Calculated properties

- V$_2$MoAl in #71: hybrid DFT (HSE06) (remark: doubtful: it relaxed to a cell whose proportions differ from the given one's by over 8%) mean atomic volume 14.0 Å³/atom
- NbTa$_5$ in #65: hybrid DFT (HSE06) mean atomic volume 18.1 Å³/atom
- AlBAs$_2$ in #115, biaxial ε$_∥$ = +1.5%, (001) plane: PBEsol+D3(BJ) mean atomic volume 17.9 Å³/atom
- Co$_2$HfGa in #123, biaxial ε$_∥$ = -3%, (001) plane: hybrid DFT (HSE06) mean atomic volume 12.9 Å³/atom
- TiPtS$_2$Se$_2$ in #156, -1% [1$\bar{1}$00] uniaxial strain: r2SCAN+D3(BJ) mean atomic volume 20.5 Å³/atom
- Ti$_6$Al$_2$InN$_3$ in #12: SG4 mean atomic volume 13.3 Å³/atom
- RuPt$_4$ in #87: hybrid DFT (HSE06) mean atomic volume 14.7 Å³/atom
- CaYPt2 in P4/mmm, -1.5% uniaxial strain along [001]: MS0 mean atomic volume 21.0 Å³/atom